Formula  Space group  System  Method  Remark  ΔE$_{f}$ [eV]
HfTiC2  P4/nmm  neutral C vacancy (next to 1 Hf and 5 Ti), 32-atom cell, from the pure elements  WC  doubtful: it includes the strain energy of another functional's geometry  1.1
Ti6CuZn  P4/mmm  neutral Ti-on-Cu antisite, 32-atom cell, from the pure elements  DFT-PBEsol  -  0.4
Al3 Cu4 Zn1  Pmma, No. 51  neutral Zn on the Cu site (site 2 of 2), pure-element reservoirs, 32-atom supercell  DFT-PBEsol  -  0.7
Ge3 Si4 Sn1  Amm2, No. 38  neutral Si-site vacancy (next to 4 Si), pure-element reservoirs, 32-atom supercell  AM05  doubtful: it includes the strain energy of another functional's geometry  1.1
Hf3Rh2NiInAl2  Cm  neutral Rh vacancy, 27-atom cell, from the pure elements  OFR2  doubtful: it includes the strain energy of another functional's geometry  3.1
MgSc4Ir2Cu  R-3m  neutral Cu-on-Mg antisite, 32-atom cell, from the pure elements  DFT-r2SCAN  -  -0.5
Cu6 Mg1 Si2  P4/mmm, No. 123  neutral Si-site vacancy, pure-element reservoirs, 36-atom supercell  DFT-PBEsol  -  1.3
Zr2TaSnSe8  -  neutral Ta-on-Zr antisite (site 1 of 2) in a sheet, 36-atom cell, from the pure elements  PET-OMAD-S (machine-learned potential)  -  1.7
Ca3 Ga3 Ni2  P$\bar{1}$, No. 2  neutral Ga on the Ni site, pure-element reservoirs, 32-atom supercell  DFT (LDA)  doubtful: it includes the strain energy of another functional's geometry  -0.2
Ge2 Si3 Sn1  P1, No. 1  neutral Si-site vacancy (site 4 of 6), pure-element reservoirs, 48-atom supercell  MACE-MPA-0 (machine-learned potential)  doubtful: a label or description may not fit the structure that was computed  0.8
Al4 Pt2 Ta1 Ti1  Pmm2, No. 25  neutral Ti-site vacancy, pure-element reservoirs, 32-atom supercell  DFT-PBEsol  -  1.4
P4 Ru6 Zr1  P$\bar{6}$m2, No. 187  neutral Ru-site vacancy (11-fold site), pure-element reservoirs, 33-atom supercell  SOGGA  doubtful: it includes the strain energy of another functional's geometry  2.1
MnCr2Se4  P-1  neutral H interstitial, 28-atom cell, from the pure elements  DFT-HSE06  doubtful: it includes the strain energy of another functional's geometry  2.1
Rh2Ni2AsP  P4mm  neutral Rh-on-As antisite, 24-atom cell, from the pure elements  DFT-HSE06  doubtful: it includes the strain energy of another functional's geometry  3.9
Ge6SSe4Te  P1  neutral Te interstitial, 24-atom cell, from the pure elements  DFT (LDA)  doubtful: it includes the strain energy of another functional's geometry  2.8
Sc1 Zn2 Zr1  Fm$\bar{3}$m, No. 225  neutral Sc-site vacancy, pure-element reservoirs, 32-atom supercell  r2SCAN+SOC  -  2.6
Cr1 Nb1  Pm$\bar{3}$m, No. 221  neutral Cr-site vacancy, 32-atom simulation cell, Cr-rich chemical potentials  PET-OMat-S (machine-learned potential)  -  1.6
C2 S1 Sb1 Zr4  P$\bar{6}$m2, No. 187  neutral Zr-site vacancy (site 2 of 2), pure-element reservoirs, 32-atom supercell  r2SCAN+SOC  -  4.1
Nb2 S7 Te1 W2  P1, No. 1  neutral S-site vacancy (site 1 of 7), pure-element reservoirs, 24-atom supercell  rVV10  -  2.8
Cu6 Ge1 Se8 Ti1  I$\bar{4}$m2, No. 119  neutral Se-site vacancy (next to 3 Cu and 1 Ti), pure-element reservoirs, 32-atom supercell  MS1  doubtful: it includes the strain energy of another functional's geometry  2.0
In1 N7 Sc6  R$\bar{3}$, No. 148  neutral interstitial O, pure-element reservoirs, 28-atom supercell  SevenNet-l3i5 (machine-learned potential)  -  1.3
Be2 Ru1  P6$_{3}$/mmc, No. 194  neutral Be-site vacancy (site 2 of 2), 36-atom simulation cell, Be-rich chemical potentials  DFT-HSE06  doubtful: it includes the strain energy of another functional's geometry  2.1
Au2 Sb1 Y5  I4/mcm, No. 140  neutral Sb-site vacancy, pure-element reservoirs, 32-atom supercell  PET-OMAD-S (machine-learned potential)  -  3.8
rock-salt NpS  -  neutral Np-site vacancy, 32-atom simulation cell, S-rich chemical potentials  PBEsol+D3(BJ)-ATM  doubtful: it includes the strain energy of another functional's geometry  -0.7